tetragonal STO (#140), Co_Ti, charge +1, spin 1, about C1 symmetry, nucleus: Co with 6 O at 1.75 to 1.99 Å, part of the defect and with the most spin / r2SCAN on HSE06 geometries (remark: transition-metal guests' couplings missed their lab check; a lower, rearranged state exists; some of the distortion may be the host's own; the orbital term is left out, and may be large; in a test radical the isotropic part was over 25% off the all-electron value) / A_iso(⁵⁹Co): -88.6 MHz / axial hyperfine interaction constant b for Co-59 (A∥ = a + 2b): 59.1 MHz